the second transition state in the aqueous cleavage of the Si-C bond of Si(OH)3-C(SiH3)3 (a cluster model of SiC or SiCO) by F⁻ (3 further explicit waters, etchant at 1 mol/L, associative path; at this point: Si-C breaks and H transfer) was studied in B3LYP-D4/C-PCM, where its Si-C distance (bond to the leaving group) equals 2.883 Å and its magnitude of the imaginary frequency equals 119 cm-1.
the product complex of the vapor-phase ligand redistribution AlH(CH3)2 + Si2H6 → AlH2(CH3) + CH3SiH2SiH3 (singlet) was studied in ωB97X-D3(BJ), where its Si-C distance (bond that the reaction forms) equals 1.86 Å and its Si-C Mayer bond order (bond that the reaction forms) equals 1.15.
gaseous SiMe2(NHSiMe3)⁻ (singlet, anion of: dimethyl(trimethylsilylamido)silicon) was studied in ωB97X-D3(BJ), where its Si-C distance (center to ligand) equals 1.945 Å, its Si-N distance (center to ligand) equals 1.822 Å, its C-Si-C angle (at the central atom) equals 97 degrees and its C-Si-N angle (at the central atom) equals 99 degrees.
the first transition state in the aqueous cleavage of the Si-C bond of Si(OSiH3)3-CH3 (a cluster model of a low-k organosilicate) by water (3 further explicit waters, in pure water, associative path; at this point: Si-O forms and 2 H transfers) was studied in B3LYP-D4/C-PCM, where its Si-C distance (bond to the leaving group) equals 1.883 Å, its magnitude of the imaginary frequency equals 386 cm-1, its Si-O distance (forming bond) equals 1.824 Å and its angle between the forming bond and the bond to the leaving group equals 90 degrees.
gaseous SiMe2(OMe)⁺ (singlet, cation of: methoxodimethylsilicon) was studied in ωB97X-D3(BJ), where its Si-C distance (center to ligand) equals 1.816 Å, its Si-O distance equals 1.572 Å, its C-Si-C angle equals 124 degrees, its smallest C-Si-O angle equals 116 degrees and its largest C-Si-O angle equals 121 degrees.
Within B3LYP-D4/C-PCM, the first transition state in the aqueous cleavage of the Si-C bond of SiF3-CH3 (a cluster model of a low-k organosilicate) by OH⁻ (4 further explicit waters, etchant at 1 mol/L, associative path; at this point: Si-O forms and H transfer) is found to have a Si-C distance (bond to the leaving group) of 1.815 Å, a magnitude of the imaginary frequency of 149 cm-1, a Si-O distance (forming bond) of 3.214 Å and an angle between the forming bond and the bond to the leaving group of 81 degrees.
Within ωB97X-D3(BJ), the Al(CH3)2Cl + Si2H6 → Al(SiH3)(CH3)Cl + SiH3CH3 silylation transition state in the gas phase (singlet path) is found to have a Si-C distance (forming bond) of 2.21 Å and a Si-C Mayer bond order (forming bond) of 0.55.
Within B3LYP-D4/C-PCM, the second transition state in the aqueous cleavage of the Si-C bond of Si(OH)3-CH2NH2 (a cluster model of a low-k film, as made or after a plasma) by HF (3 further explicit waters, etchant at 1 mol/L, associative path; at this point: Si-C breaks and H transfer) is found to have a Si-C distance (bond to the leaving group) of 2.744 Å and a magnitude of the imaginary frequency of 359 cm-1.